Formula & Symmetry & Case & Theory & Remark & Result \\
\hline
Hf$_{2}$FeIr$_{2}$CoGa$_{2}$ & P$\bar{4}$m2 & - & DFT (LDA) & - & average DOS within approximately ±0.2 eV of the Fermi level 0.486 states/eV per atom; degree of spin polarisation around E$_{F}$ -12.13 %; maximum atom-resolved spin moment 0.689 μ_B \\
RhNi7 & Fm-3m & - & DFT (r2SCAN) & - & average DOS within approximately ±0.2 eV of the Fermi level 1.196 states/eV per atom; degree of spin polarisation around E$_{F}$ -73.95 %; maximum atom-resolved spin moment 0.932 μ_B \\
AgHgAl$_{2}$O$_{4}$ (silver mercury aluminum oxide) & P$\bar{6}$m2 & - & DFT-PBEsol & - & average DOS within approximately ±0.2 eV of the Fermi level 0.416 states/eV per atom \\
intermetallic V$_{3}$Zn & Pm$\bar{3}$m & on the lattice of V3Ag & WC & - & average DOS within approximately ±0.2 eV of the Fermi level 1.423 states/eV per atom; ⟨v$_{F}$⟩ 2.334 10⁵ m/s; degree of spin polarisation around E$_{F}$ -6.41 %; maximum atom-resolved spin moment 0.305 μ_B \\
elemental gallium & Pa$\bar{3}$ & - & hybrid DFT (HSE06) & doubtful & average DOS within approximately ±0.2 eV of the Fermi level 0.348 states/eV per atom \\
VW2Si6 & Immm & at 12 GPa & DFT-PBEsol & - & average DOS within approximately ±0.2 eV of the Fermi level 0.287 states/eV per atom \\
ScCuAl$_{4}$Ge$_{2}$ (scandium copper aluminum germanide) & R$\bar{3}$m & +3.6% shear strain between [0001] and [11-20] & r²SCAN+SOC & - & average DOS within approximately ±0.2 eV of the Fermi level 0.180 states/eV per atom \\
intermetallic WCrNi & Imma & +2% biaxial strain in the (010) plane & LDA (VWN) & - & average DOS within approximately ±0.2 eV of the Fermi level 1.153 states/eV per atom \\